First-principles data

Task: estimate the RPBE//rev-vdW-DF2 result for the reaction Mo((CH3)3CN)2(N(CH3)2)2* → Mo(CH3C(CH2)(CH3)N)((CH3)3CN)(N(CH3)2)2* + H* on Mo(110) precovered with 24.0 B per nm² (lateral cell area: 1.75 nm²) (remark: the search may have missed a lower arrangement of the layer).
Answer: activation barrier from the adsorbed reactant 1.49 eV and energy of the transition state relative to the gas-phase reactant 0.44 eV

Q: What does rev-vdW-DF2 give for the reaction CHCHCCHCH* → CHCHC* + C2H2* on Al-terminated θ-CuAl2(001) (remark: this method missed its lab check; a much lower path may exist)?
A: The activation barrier from the adsorbed reactant is 1.44 eV.

Q: What does optB88-vdW//rev-vdW-DF2 give for the reaction Ti(N(CH3)2)2Cl* → Ti(N(CH3)2)2* + Cl* on N/Ti-terminated TiN(100) (remark: the same calculation in rev-vdW-DF2 missed its lab check)?
A: The activation barrier from the adsorbed reactant is 0.98 eV.

Q: What does optB88-vdW//rev-vdW-DF2 give for the reaction O2* → 2 O* on Ru(0001) precovered with 1.3 chd per nm² (1.59 nm² cell, chd: 1,3-cyclohexadiene) (remark: the same calculation in rev-vdW-DF2 missed its lab check on clean surfaces' barriers; an adsorbed state may be short-lived; the search may have missed a lower arrangement of the layer; the saddle is mainly another motion than the bond's breaking)?
A: The activation barrier from the adsorbed reactant is 0.01 eV.